Task: estimate the DFT (PBE) result for Be4CuZn in #216.
Answer: DOS within ~0.2 eV of E_F 0.153 states/eV per atom

Task: estimate the rSCAN result for GeSiCSn in #25.
Answer: DOS within ~0.2 eV of E_F 0.267 states/eV per atom and average Fermi velocity 8.599 10⁵ m/s

Task: estimate the DFT (PBE) result for TaNbC2 in #164.
Answer: DOS within ~0.2 eV of E_F 0.461 states/eV per atom, average Fermi velocity 4.186 10⁵ m/s, polarization-averaged intraband plasma energy 4.638 eV, free-carrier plasma energy in the ab plane 4.255 eV, ω_p ∥ c 5.323 eV and (ρλ)_avg over directions 11.18 10⁻¹⁶ Ω m²

Task: estimate the r2SCAN meta-GGA result for MgAl2 in #63 (with the lattice vectors of InAl2).
Answer: DOS within ~0.2 eV of E_F 0.376 states/eV per atom

Task: estimate the optB88-vdW result for Sr2Ti2Ir4Ga in #12.
Answer: DOS within ~0.2 eV of E_F 0.622 states/eV per atom

Q: What does DFT (PBEsol) give for Li4NiPdAs4 in #12 (biaxial ε_∥ = -1%, (001) plane)?
A: The DOS within ~0.2 eV of E_F is 0.196 states/eV per atom, the E(ε) − E(0) is 1.423 meV per atom and the avg. in-plane stress (+ = tension) is -1.224 GPa.

Task: estimate the PBE+D3(BJ) result for InBNSb in #8 (at 1.5 gigapascals).
Answer: DOS within ~0.2 eV of E_F 0.318 states/eV per atom and average Fermi velocity 6.950 10⁵ m/s

Task: estimate the DFT (PBE) result for FeCoPtNi5 in #123 (uniaxial ε_[110] = +2.4%, ε_⊥ = 0).
Answer: DOS within ~0.2 eV of E_F 1.215 states/eV per atom, electron spin polarization in an energy window around E_F -69.81 %, highest spin magnetic moment among all atomic sites 2.904 μB, E(ε) − E(0) 6.624 meV per atom and applied uniaxial stress (σ > 0 for tension) 7.440 GPa